First-principles data

formula  space group  case  method  remark  result
RbDy₂CuSe₄  Cmcm, no. 63  -  r2SCAN+rVV10  -  one-dimensional rms displacement of Rb atoms at 0 K 0.049 Å; one-dimensional rms displacement of Dy atoms at 0 K 0.036 Å; one-dimensional rms displacement of Cu atoms at 0 K 0.052 Å; one-dimensional rms displacement of Se atoms at 0 K 0.043 Å
BaAg2SnSe2S2  C2  -  r2SCAN+rVV10  without LO-TO splitting  highest optical phonon frequency at Γ 346 cm⁻¹
InAl3P4  P-43m  -  r2SCAN  -  average on-site harmonic force constant for indium 162 N/m; average on-site harmonic force constant for aluminum 171 N/m; average on-site harmonic force constant for phosphorus 190 N/m
CaLaSn₂  Amm2, no. 38  -  PBEsol with spin–orbit coupling  -  a-axis resistivity at 300 K 38 uOhm cm; b-axis resistivity at 300 K 190 uOhm cm; resistivity ρc at T = 300 K 100 uOhm cm
C40 NbGe₂  -  -  r2SCAN  -  Nb-projected mean phonon frequency 187 cm⁻¹; Ge-projected mean phonon frequency 174 cm⁻¹
Sr₂GdCu₂RuO₈  P4/mbm, no. 127  at 300 K  r2SCAN  -  phonon frequency at which cumulative κ_lat reaches 50% of the total 76 cm⁻¹; phonon frequency at which cumulative κ_lat reaches 90% of the total 379 cm⁻¹
BaSr₅S₆  C2/m, no. 12  holes in the valence band  HSE06 with spin–orbit coupling  -  thermopower at 600 K for a doping level of 1e+18 cm⁻³ 663 μV/K; thermopower at 600 K for a doping level of 1e+19 cm⁻³ 465 μV/K; thermopower at 600 K for a doping level of 1e+20 cm⁻³ 276 μV/K; thermopower at 600 K for a doping level of 1e+21 cm⁻³ 126 μV/K
ordered AgTe₀.₅S₁.₅  Cc, no. 9  holes in the valence band  HSE06 with spin–orbit coupling  -  peak τ-scaled power factor σS²/τ at 300 K 10 ×10¹⁰ W/(m K² s); peak τ-scaled power factor σS²/τ at 600 K 22 ×10¹⁰ W/(m K² s); peak τ-scaled power factor σS²/τ at 900 K 31 ×10¹⁰ W/(m K² s)